First-principles data

formula  system  theory  remark  result
pristine (0001) facet of hexagonal-phase La₂O₃  surface O atom (bonded to H and 3 La; 0.5 Å above the adsorbate-free surface's top heavy atom) beside reacted HF (split into F (on La) and H (on O)), at a coverage of 0.83/nm²  PBEsol ΔSCF on r2SCAN+rVV10 geometries  its lab check passed, but had no case like this; other products may be lower; a little less sure, as it converged slowly  O 1s core ionization energy (relative to the vacuum level of the surface with no adsorbate, calibrated using one experimental peak) 535.91 eV
α-cristobalite SiO₂(101) surface with 4.9 single silanol groups per nm²  surface O atom (bonded to Si, and to Mo of the adsorbate; 0.2 Å below the adsorbate-free surface's top heavy atom) beside the adsorbed product of the step O-Mo(NtBu)2(NMe2)* + H2O → O-Mo(NtBu)(NHtBu)(NMe2)(OH)* (earlier: Mo(NtBu)2(NMe2)2 binds at O-H and loses NMe2 as HNMe2), at a coverage of 0.61/nm²  r2SCAN ΔSCF on r2SCAN+rVV10 geometries  its lab check passed, but had no case like this; the product may have lower forms  O 1s core ionization energy (relative to the vacuum level of the surface with no adsorbate, calibrated using one experimental peak) 536.63 eV; O 1s core-level shift with respect to the substrate line -1.34 eV; initial-state term of ΔEB(O 1s) relative to the substrate line -0.32 eV; core-hole screening contribution to the O 1s BE shift relative to the substrate signal -1.02 eV
dimerized (100) face of Si₀.₅Ge₀.₅, each dimer carrying OH on its silicon atom and H on its germanium atom, with the OH groups zigzagging from side to side along the row  surface O atom (bonded to Si, and to Ti of the adsorbate; level with the adsorbate-free surface's top heavy atom) beside the adsorbed product of the step O-H* + Ti(NMe2)4 → O-Ti(NMe2)3* + HNMe2, at a coverage of 0.82/nm²  PBEsol ΔSCF on r2SCAN+rVV10 geometries  its lab check passed, but had no case like this; one random arrangement of the alloy; the product may have lower forms  O 1s core ionization energy (relative to the vacuum level of the surface with no adsorbate, calibrated using one experimental peak) 534.79 eV
(0001) face of SiC (4H polytype) bearing one OH per uppermost Si atom  surface O atom (bonded to H and Si, and to Zr of the adsorbate; donating an H bond to O; 0.1 Å above the adsorbate-free surface's top heavy atom) beside intact adsorbed Zr(NMe2)4, at a coverage of 1.02/nm²  r2SCAN ΔSCF on r2SCAN+rVV10 geometries  its lab check passed, but had no case like this; an idealized termination; at best metastable, as a reacted form is lower  O 1s core ionization energy (relative to the vacuum level of the surface with no adsorbate, calibrated using one experimental peak) 536.86 eV